optB88-vdW gives Se<sub>Sb</sub> (site 1 of 6) in In<sub>5</sub>Al<sub>3</sub>As<sub>2</sub>Sb<sub>6</sub> (No. 6) (on 1 of 12 sublattice sites) a calculated HOMO-LUMO energy gap ΔE<sub>HL</sub> of 0.000 eV.
OFR2 gives Sn<sub>Si</sub> (6-fold site) in SrAu<sub>3</sub>Si<sub>2</sub> (No. 2) (on 1 of 8 sublattice sites) (remark: doubtful: it includes the strain energy of another functional's geometry) a substitution energy E<sub>sub</sub> of -0.20 eV.
DFT-HSE06 gives the (010) surface of CaMn2Bi2 (P21/m) (8.1 Å film) (remark: not the ground state) a N(E) within ~0.2 eV of E<sub>F</sub> of 0.317 states/eV per atom, an electron spin polarization in an energy window around E<sub>F</sub> of 39.42 % and a maximum site-projected spin moment of 4.465 μB.
PET-OMat-S (machine-learned potential) predicts that InAl<sub>4</sub>AsSbP<sub>3</sub> (No. 8) has a bulk modulus B<sub>0</sub> of 66 GPa.
DFT-r2SCAN gives Sb substituting for Nb in NbRh3 (Pm-3m) (25% Sb) a unit-cell edge length a of 3.882 angstrom, an average nearest-neighbor distance at the 12-coordinate dopant site of 2.778 angstrom and a per-atom volume change ΔV/V<sub>0</sub> of 1.202 %.
BEEF-vdW gives the (100) surface of YZnNiGe2 (I-4m2) (6.0 Å film) (remark: doubtful: it includes the strain energy of another functional's geometry) an E<sub>surf</sub> of 1.25 J m-2.
DFT-HSE06 predicts that Te<sub>Fe</sub><sup>×</sup> in half-Heusler TiFeTe (48 atoms/cell) has a mean radial displacement of the defect's first coordination shell (positive outward) of 0.304 angstrom and a maximum host-atom displacement of 0.422 angstrom.
DFT-PBEsol predicts that In<sub>Hf</sub> in Co<sub>2</sub>HfSi<sub>2</sub> (No. 139) (x_In = 20%) has a N(E) within ~0.4 eV of E<sub>F</sub> of 0.565 states/eV per atom.